Computed values

Ru(0001) with a quarter monolayer of atomic oxygen adsorbed at hcp hollows in a (2×2) arrangement, surface Ru atom (bonded to 9 Ru, and to F of the adsorbate; 1.2 Å below the adsorbate-free surface's top heavy atom; one of 4 alike) beside the adsorbed product of the step WF6 → WF5* + F*, areal coverage of 0.99 per square nanometer / r2SCAN on r2SCAN+rVV10 geometries (remark: the product may have lower forms) / Bader effective charge of ruthenium in the ground state: 0.20 e / final-state Bader charge of Ru, including the core-hole charge: -0.10 e / peak-to-peak variation of the initial-state ruthenium 3d5/2 shift among like atoms: 0.17 eV